Compound	Space group	Case	Method	Remark	Result
a free-standing (101) film of 6 cation layers cut from tetragonal (P42/nmc) ZrO2	-	indexed on a 3.6 × 3.6 × 5.2 Å cell, 1×2 cell, bare, doped with 2 Al for Zr and 1 O vacancy per 91 Å² cell, dopants in the second cation layer	PBEsol on r²SCAN+rVV10 geometries	the same calculation in r2SCAN+rVV10 missed its lab check; includes a move of the O vacancy to the surface	segregation energy from the film's middle (negative if favorable) -0.459 eV per Al
H-passivated InN(0001), except at the reaction site	-	reaction GeH4(g) + NH2* → NH(GeH3)* + H2(g) (exchange with a surface group; the two bonds swap partners) at a surface In atom, θ_H = 0.75 ML, neighbouring In site occupied by H, cell area 1.30 nm²	rev-vdW-DF2//r²SCAN+rVV10	not checked against measurements; a lower path may exist; the saddle may be that of another motion; the surface rearranged as it relaxed	activation barrier (from an intermediate) 1.30 eV; transition-state energy (relative to the separated reactants) 0.56 eV; reverse barrier (from an intermediate) 1.01 eV
monoclinic zirconia	P21/c, #14	nearest-neighbor N(O)–Y(Zr) pair, charge +1, spin 1/2, on the O site with 3 Zr at a mean 2.09 Å, about C1 symmetry, nucleus: N with 1 O at 1.38 Å, 2 Zr at 2.17 to 2.28 Å and 1 Y at 3.02 Å, part of the defect and with the most spin	r²SCAN on HSE06 geometries	-	quadrupole coupling eQVzz/h of ¹⁴N -6.80 MHz; net spin on the atom (in its Voronoi cell) 0.760 electrons
α-Al2O3	R-3c	Si on Al's site, net spin 0 μB at charge -1 and 1 μB at charge -2	HSE06	it has rearranged away from the named sites; from an extrapolated curve; such barriers missed their lab check, and real ones can be far lower	classical capture barrier from the configuration-coordinate curves (electron capture at charge -1) 0.53 eV; Marcus capture barrier (electron capture at charge -1) 0.45 eV